Simulation summary

Compound & System & Method & Remark & Result \\
\hline
added Ni atom in a-GeO2 & averaged over cells with only the lowest-energy site of each counted & r2SCAN+rVV10 on r2SCAN geometries & not checked against measurements; a learned potential made the glass & (2+/+) charge transition level above the VBM 2.31 eV; (+/0) charge transition level above the VBM 2.32 eV \\
the gas-phase ligand exchange Ru(Me-amd)2(CO)2 + BCl3 → Ru(Me-amd)Cl(CO)2 + BCl2N(C(CH3)(NCH3))(CH3) & Me-amd: N,N'-dimethylacetamidinate & ωB97M-V//ωB97X-D3(BJ) & not checked against measurements & enthalpy of the singlet transition state for step 1 of 2 relative to the separated reactants at 298 K -79.1 kJ/mol \\